DFT results

## ScAl3 in R-3m
DFT (r2SCAN) results
highest phonon energy: 43 meV

## ScNiGa2 in Cmcm
DFT (r2SCAN) results
highest phonon energy: 34 meV

## Co2Si-type Pd2Sn
DFT (r2SCAN) results
highest phonon energy: 25 meV

## filled skutterudite BaRu4P12
DFT (r2SCAN) results
highest phonon energy: 56 meV

## full-Heusler ScPd2Sn
PBEsol + spin-orbit coupling results
highest phonon energy: 29 meV

## TiAl3-type NbGa3
DFT (r2SCAN) results
highest phonon energy: 34 meV

## TaRu3 in I4/mmm
DFT (r2SCAN) results
highest phonon energy: 29 meV

## Ti3AlC4 in Pm-3m
DFT (r2SCAN) results
highest phonon energy: 90 meV

## HoNi4As2 in P42/mnm
DFT (r2SCAN) results
highest phonon energy: 35 meV

## Sc3PtAl3Ge2 in P-62m
DFT (r2SCAN) results
highest phonon energy: 47 meV

## YHf2N3 in P-3m1
PBEsol + spin-orbit coupling results
highest phonon energy: 67 meV

## TaGa2Al in I-4m2
PBEsol + spin-orbit coupling results
highest phonon energy: 41 meV

## B2 ScAl in Pm-3m
DFT (r2SCAN) results
highest phonon energy: 44 meV

## TiP-type HfAs
PBEsol + spin-orbit coupling results
highest phonon energy: 32 meV

## La2CuSb4 in P-4m2
PBEsol + spin-orbit coupling results
highest phonon energy: 26 meV

## Sc4Ni3Rh in Pmmm
DFT (r2SCAN) results
highest phonon energy: 39 meV

## Cu7Ag in Fm-3m
DFT (r2SCAN) results
highest phonon energy: 33 meV

## Ni2SbTe2 in P63/mmc
DFT (r2SCAN) results
highest phonon energy: 28 meV

## SrAl4 in I4/mmm
DFT (r2SCAN) results
highest phonon energy: 47 meV

## alpha′-Ag3In in Pm-3m
DFT (r2SCAN) results
highest phonon energy: 20 meV

## Ti3CAs in Cmcm
DFT (r2SCAN) results
highest phonon energy: 82 meV

## HfTaN in P4/nmm
PBEsol + spin-orbit coupling results
highest phonon energy: 74 meV

## YPtIn in P-62m
PBEsol + spin-orbit coupling results
highest phonon energy: 24 meV

## Sr3Ir4Sn4 in I-43m
DFT (r2SCAN) results
highest phonon energy: 29 meV